1. Mo diffusion along the (21-31) twin boundary in hcp Ru: DFT (PBEsol) (remark: the same calculation in r2SCAN missed its lab check) ΔE_sub of Mo relative to the most stable Mo state there 0.00 eV, energy of the Mo–vacancy pair on the Ru lattice sites above the Mo ground-state configuration there 1.39 eV, interstitial or interstitialcy Mo defect energy, with the most stable Mo state there as zero 1.70 eV
2. amorphous In-Ga oxide (In:Ga = 1:2), O atom (bonded to 1 In and 3 Ga at 1.83 to 2.60 Å), defect-free, quenched sample 4: r2SCAN meta-GGA (remark: such values missed their lab check; a learned potential made the glass; the sign means little, as η is near 1) nuclear quadrupole coupling constant C_Q of ¹⁷O 2.75 MHz, η (EFG) 0.93
3. freestanding (001)-oriented antipolar Pbca HfO2 thin film with a thickness of 6 cation layers, indexed with a = 10.0 Å, b = 5.2 Å, c = 5.0 Å, clean slab, 2 Hf replaced by La in the middle layers, with 1 O vacancy, per 52 Å² cell: one-shot HSE06 on r2SCAN+rVV10 orbitals and geometries (remark: not checked against measurements; the k-mesh can miss a band edge) depth of the valence band maximum below the higher of the two surface vacuum levels 7.83 eV, lower of the two faces' vacuum levels minus the valence band edge energy 7.75 eV, electron affinity Eea of the termination with the higher vacuum energy 2.90 eV, electron affinity (EA) on the lower-vacuum-level side 2.81 eV, calculated Eg (counting any surface states) 4.94 eV
4. hydroxylated m-HfO2(-111) with terminal and bridging OH coverages of 2.3 and 2.3 nm⁻², C atom (in C6H15O3Ti; bonded to 3 H and C; one of 4 alike) of the adsorbed product of the step O-Ti(OiPr)3* + H2O → O-Ti(OH)(OiPr)2* + iPrOH (earlier: Ti(OiPr)4 binds at O-H and loses OiPr as iPrOH), surface coverage 0.76 nm⁻²: r2SCAN ΔSCF on r2SCAN+rVV10 geometries (remark: not checked against measurements; the product may have lower forms) core-level C 1s binding-energy shift (relative to C bonded to 3 H and C in gaseous Ti(OiPr)4) -0.38 eV, initial-state part of the C 1s shift (relative to C bonded to 3 H and C in gaseous Ti(OiPr)4) 0.49 eV, final-state (screening) part of the C 1s shift (relative to C bonded to 3 H and C in gaseous Ti(OiPr)4) -0.87 eV
5. otherwise H-covered InN(0001), reaction GaCl3(g) + NH2* → NH(GaCl2)* + HCl(g) (exchange with a surface group; the two bonds swap partners) at a surface In atom, H on three top atoms in four, a neighbouring In bears H, 1.30 nm² cell: RPBE//r2SCAN+rVV10 (remark: not checked against measurements; the surface rearranged as it relaxed) E_ads of the unreacted molecule (negative = bound) -1.27 eV
6. cleavage by H2O2 in water, with no O-O bond breaking in the H2O2, of the Ge-O bond of the SiGe-oxide cluster model Ge(OH)F2-OSiH3, with 3 extra explicit water molecules and 1 M etchant, via an associative route: ωB97M-V/SMD//B3LYP-D4 (remark: this method missed its lab check) relative electronic energy of the H-transfer transition state TS4 (separated reactants as zero) -42.8 kJ mol⁻¹, electronic energy of the fourth intermediate (an adduct) with respect to the isolated reactants -55.2 kJ mol⁻¹, electronic energy of the fifth saddle point (breaking of the germanium–oxygen bond) measured from the separated-reactant limit -35.2 kJ mol⁻¹, Eel(product complex) − Eel(separated reactants) -48.5 kJ mol⁻¹
7. SiO2 in the α-cristobalite phase with 4.9 F atoms per nm² on its (101) facet, one impact of a neutral 50 eV Ar atom, incidence normal to the surface, impact site 0.1 Å from the uppermost Si atom, passing 0.72 Å from F sitting 1.3 Å above the top and 0.10 Å from Si sitting 0.1 Å below the top, target at 0 K, depths relative to the host's topmost atom, positive down: r2SCAN molecular dynamics (remark: one trajectory, not a mean) depth of the impinging particle after 26.2 fs of simulation time -1.34 Å, depth of the impinging particle after 37.8 fs of simulation time -0.93 Å, depth of the impinging particle after 65.9 fs of simulation time -1.18 Å, depth of the impinging particle after 94.2 fs of simulation time -1.63 Å, depth of the impinging particle after 140.2 fs of simulation time -2.73 Å, depth of the impinging particle after 168.9 fs of simulation time -3.46 Å
8. 6L WSe2 (AbA/CaC/AbA/BcB/AbA/BcB), atomic planes listed from the bottom, A/B/C for anions and a/b/c for cations: DFT-LDA (remark: not checked against measurements) a (fixed at the monolayer value) 3.252 Å, Δφ (electrostatic potential in vacuum, above minus below) -65.5 mV, 2D electric polarization along the upward surface normal -0.580 pC/m
9. the reaction Si3H8* → SiH3SiH2SiH2* + H* on Si-terminated tetragonal MoSi2(112) precovered with 4.0 PF3 per nm², 1.24 nm² cell: harmonic transition-state theory on optB88-vdW//rev-vdW-DF2 (remark: the same calculation in rev-vdW-DF2 missed its lab check on clean surfaces' barriers; the layer has a lower arrangement that the search missed; the surface itself rearranges; counts from the reactant's rearranged layer; the top may be too high, as its layer is in a higher form than the reactant's; the search may have missed a lower arrangement of the layer) log10 of the reactive sticking coefficient at 300 °C, neglecting site blocking by the layer -3.1
10. gas-phase dissociative electron attachment e⁻ + MnCp(CO)2(OH2) → Mn(CO)2(OH2)⁻ (as loosely held pieces) + Cp: B2GP-PLYP-D3(BJ)//ωB97X-D3(BJ) (remark: not checked against measurements; the double hybrid and the other functionals disagree; a ground state's spin is unsure) 0 K thermochemical limit for the reaction 4.43 eV
11. gas-phase dissociative electron attachment e⁻ + SiCl2(NMe2)2 → SiCl2(NMe2)⁻ + NMe2: CCSD(T)//ωB97X-D3(BJ) (remark: not checked against measurements) 0 K thermochemical limit for the reaction 1.98 eV
12. cubic yttrium sesquioxide, substitutional Co on the Y site, Y site, CN = 6 (O), d_avg = 2.28 Å, M = 6 μB (q = +2), 5 μB (q = +1), metastable at q = +1: DD-r2SCAN (remark: the same atoms are lower as another defect; the spin is unsure; a lower electronic state was found; such values missed their lab check) emission FWHM at 0 K for electron capture in charge state +2 0.56 eV
13. reactant complex of the gas-phase protolysis MoH2Cp2 + HBr → MoHCp2Br + H2, spin singlet: ωB97X-D3(BJ) entropy difference ΔS vs. free reactants (298 K, 1 bar) -130.9 J/(mol K), Hirshfeld fragment charge (first reactant) 0.10 e
14. bare Re(0001) surface, ordered monolayer of the carboxylic acid C7H6O2 (R-COOH → RCOO* + ½ H2, R = phenyl): rev-vdW-DF2 (remark: not checked against measurements; a small difference, which magnifies errors; at one density or more, a ring has leant over, and binds through its carbons) reaction energy per additional molecule as coverage goes from 3.81 to 4.36 nm⁻² (negative if favourable) -0.7 eV, reaction energy per additional molecule as coverage goes from 4.36 to 5.08 nm⁻² (negative if favourable) -2.1 eV
15. initially clean Cu(111) with 6.1 F atoms added per nm², recoil ejection of CuF from the surface, single trajectory, E_recoil = 5.356 eV, whole-group kick of CuF (shared ligands counted) outward along the surface normal, 9 Cu-Cu + 2 F-Cu anchoring bonds, Cu depth 1.44 Å below the highest atom, 0.66 nm² cell at 0 K: r2SCAN molecular dynamics (remark: may be off, as the trajectory didn't conserve energy well) outward normal displacement Δz of CuF at 15.46 fs 0.530 Å, outward normal displacement Δz of CuF at 31.11 fs 1.03 Å, outward normal displacement Δz of CuF at 47.9 fs 1.50 Å, outward normal displacement Δz of CuF at 70.34 fs 2.07 Å, outward normal displacement Δz of CuF at 93.23 fs 2.56 Å, outward normal displacement Δz of CuF at 119.38 fs 3.06 Å
16. InGaZnO4 in a low-density amorphous state at 5.24 g/cm³, O atom (bonded to 1 In and 2 Ga; 3.98 Å from the defect) at interstitial H (charge +1; as a hydroxyl; nearest metals Ga at 2.4 Å, In at 2.6 Å, Zn at 2.7 Å, Ga at 2.9 Å and Zn at 3.4 Å): r2SCAN meta-GGA (remark: such values missed their lab check; a learned potential made the glass) nuclear quadrupole coupling constant C_Q of ¹⁷O 4.11 MHz, η (EFG) 0.72
17. α-phase Ga2O3 (space group R-3c) with 3.12% of the Ga atoms replaced by Ti (1.3×10²¹ cm⁻³), dopants neutral and periodically arranged, cell fixed at undoped r2SCAN, Wyckoff site symmetry 1, no SOC: HSE06 on r2SCAN geometries (remark: not checked against measurements; another form is close in energy, and other methods may prefer it; one dopant per cell can't show mixed charge states) ratio of free-carrier concentration in the host bands to dopant concentration 0.00
18. intermediate in the aqueous cleavage of the Si-C bond of SiF3-CH2Cl (a cluster model of a low-k film, as made or after a plasma) by HF, 3 further explicit waters, etchant at 1 mol/L, associative path; at this point: adduct: ωB97M-V/SMD//B3LYP-D4 Wiberg bond order (WBO) of the silicon–carbon bond to the leaving group 0.69, IAO-derived charge of the silicon center 1.90 e, IAO-derived partial atomic charge on the C being displaced -0.68 e, Wiberg bond index of the newly formed Si–O bond 0.32
19. Si2N2O, recoiling N atom, sinoite structure, axes c < b < a, bonded to 3 Si, 200-atom cell at 0 K, kicked about 3° off [001], 63° from pointing at a bonded neighbour, on a line that passes 0.2 Å from the N atom 4.8 Å ahead, one trajectory after a recoil of 61.6 eV: HSE06 on r2SCAN geometries (remark: not checked against measurements) maximum potential energy along the trajectory relative to the perfect crystal 47.69 eV
20. Ge (Fd-3m) substitutionally doped with 1.4×10²¹ cm⁻³ Zn (3.12 at.%), neutral dopants on a regular lattice, r2SCAN cell of the dopant-free crystal, SOC off, L valley used for the CBM: TASK on r2SCAN geometries (remark: the same calculation in HSE06 missed its lab check) rigid-band blue shift of the absorption edge of the undoped host at the same hole density 1.384 eV, Drude effective mass for an equal density of holes in the rigid bands of the undoped host 0.341 m0, unscreened plasma energy of the undoped host in the rigid-band approximation at the same hole concentration 3.32 eV
21. ZnO (zinc monoxide), substitutional Pd on the Zn site, charge 0, spin 1, about Cs symmetry, nucleus: Zn with 4 O at 1.96 to 1.98 Å, 3.16 Å from the atom with the most spin, mean of 2 alike: PBEsol on HSE06 geometries zinc-67 nuclear quadrupole coupling constant (NQCC) -4.02 MHz, atomic spin population (Voronoi partitioning) 0.012 electrons
22. H3PO4-facilitated reaction of water with SiH3-H that breaks the Si–H bond in aqueous solution, with 3 extra water molecules treated explicitly, 1 mol L⁻¹ etchant, direct pathway involving no adduct: ωB97M-V/SMD//B3LYP-D4 (remark: this method missed its lab check) Gibbs free energy barrier at 25 °C (largest rise from the reactants or any preceding minimum) 130.3 kJ mol⁻¹, log₁₀(k_TST/s⁻¹) per bond (25 °C, [etchant] = 1 M) -10.0, decimal logarithm of the second-order Eyring rate coefficient per bond in dm³ mol⁻¹ s⁻¹ at 25 °C and infinite dilution -10.0
23. HfN (space group Fm-3m), Mg migration by the vacancy mechanism, on Hf's site, paired with a vacancy of Hf: optB86b-vdW on r2SCAN geometries (remark: the same calculation in r2SCAN missed its lab check) diffusion activation energy at constant vacancy concentration 4.42 eV
24. P adatoms on Al/Cu-terminated η2-CuAl(001), axes b < c < a, cell cross-section 1.23 nm^2: rev-vdW-DF2 (remark: not checked against measurements) mean reaction energy per adsorbate for forming the adlayer from PH3(g) and H2(g), at 0.8 nm⁻² -1.37 eV, mean reaction energy per adsorbate for forming the adlayer from PH3(g) and H2(g), at 2.4 nm⁻² -1.24 eV, mean reaction energy per adsorbate for forming the adlayer from PH3(g) and H2(g), at 4.1 nm⁻² -1.14 eV, mean reaction energy per adsorbate for forming the adlayer from PH3(g) and H2(g), at 4.9 nm⁻² -1.12 eV